Computed values

1. B2 C2 Ca1 (space group I4/mcm): DFT (r2SCAN) bulk modulus 142 GPa
2. Ba2 S5 Zn1 Zr1 (space group Cmc2_1): r2SCAN+rVV10 bulk modulus 52 GPa